First-principles data

berlinite (aluminium orthophosphate), -4.5% uniaxial strain along [11-20] by PBEsol → mean transverse normal strain 0.601 %
ordered Sn₁.₅Ge₀.₅C in #119, +2% uniaxial strain along [110] by PBEsol → mean transverse normal strain -0.643 %
ordered ZnSe₀.₈₇₅Te₀.₁₂₅ in #160, +1.5% uniaxial strain along [0001] by PBEsol → mean transverse normal strain -0.358 %
GeScSbSe2Te2 in I-4m2, +2.4% uniaxial strain along [001] by r²SCAN → mean transverse normal strain -0.195 %